{"formula": "orthorhombic Ca2Si(011) on a tetragonal Ba3SiO5(112) substrate", "xc": "r2SCAN+rVV10", "W_sep [J/m2]": 1.59, "minimum distance across the interface d_min [Å]": 2.26, "potential step due to the interface dipole [eV]": 3.20}
{"formula": "1L-MgCl2/1L-GeH", "xc": "r2SCAN+rVV10 with HSE06 band edges", "remark": "this method failed a lab check: barrier for holes", "Ev(GeH) - Ev(MgCl2) [eV]": 4.09}
{"formula": "tetragonal Pa(110) on a cubic LiGa(111) substrate", "xc": "r2SCAN+rVV10", "W_sep [J/m2]": 1.52, "minimum distance across the interface d_min [Å]": 2.86, "junction contact potential [eV]": 0.444}
{"formula": "orthorhombic La4O4Se3(100) grown on cubic CaSe(100)", "xc": "r2SCAN+rVV10 with HSE06 band edges", "Ev(La4O4Se3) - Ev(CaSe) [eV]": -0.254, "Ec(La4O4Se3) - Ec(CaSe) [eV]": -0.872}
{"formula": "ML WSi2N4/NbS2", "xc": "r2SCAN+rVV10 with HSE06 band edges", "remark": "this method failed a lab check: a barrier's change between two contacts, against spectra", "Schottky barrier height for electrons [eV]": 2.38, "Schottky barrier height for holes [eV]": 0.317}
{"formula": "Sn0.03125Si0.96875/Ge0.625Si0.375 heterojunction, (001) orientation, at the in-plane lattice constant of Si", "xc": "HSE06 + spin-orbit coupling", "Ec(Si0.375Ge0.625) - Ec(Si0.96875Sn0.03125) [eV]": 0.239, "Ev(Si0.96875Sn0.03125) - Ev(Si0.375Ge0.625) [eV]": -0.517, "computed band gap Eg of Sn0.03125Si0.96875 [eV]": 0.971, "computed band gap Eg of Ge0.625Si0.375 [eV]": 0.693}
{"formula": "CoAl(110)/TaN-terminated ε-TaN-type TaN(0001)", "xc": "r2SCAN+rVV10", "W_sep [J/m2]": 2.68, "work of adhesion (limited to the metal's work of cohesion) [J/m2]": 2.68, "equilibrium wetting angle θeq [degrees]": 89.8, "interfacial separation [Å]": 1.81}
{"formula": "cubic DyNiSb(100) covered by cubic TiN(100)", "xc": "r2SCAN+rVV10 with HSE06 band edges", "remark": "this method failed a lab check: a barrier's change between two metals on one substrate; 4f levels left out", "Schottky barrier height for electrons [eV]": 0.171, "Schottky barrier height for holes [eV]": 0.261}